Computed values

| Formula | Space group | System | Functional | Result |
|---|---|---|---|---|
| CrMg₂Mn₂O₈ | Pmn2₁ | - | PBE+U | lattice parameter a 5.830 Å; unit-cell edge length b 5.025 Å; c 9.445 Å |
| CoPd₃Si₄ | Pm | biaxial ε∥ = -1.2%, (001) plane | GGA-PBEsol | lattice parameter a 5.402 Å; unit-cell edge length b 3.301 Å; c 6.079 Å; mass per unit volume 7.516 g/cm3; mean nearest-neighbor separation 2.349 Å; shortest Si nearest-neighbour distance 2.295 Å |
| MgS₄Zn₃ | P3m1 | biaxial ε∥ = +1.5%, (0001) plane | GGA-PBEsol | lattice parameter a 3.889 Å; c 12.47 Å; mass per unit volume 3.546 g/cm3; mean nearest-neighbor separation 2.340 Å; shortest Mg nearest-neighbour distance 2.407 Å; longest Mg–neighbour distance in the first coordination sphere 2.456 Å |
| BiSb₃SeTe₅ | R3m | biaxial ε∥ = -1%, (0001) plane | PBE+D3(BJ) | lattice parameter a 4.215 Å; c 59.98 Å; mass per unit volume 6.969 g/cm3; mean nearest-neighbor separation 3.016 Å; shortest Te nearest-neighbour distance 2.989 Å; longest Te–neighbour distance in the first coordination sphere 3.220 Å |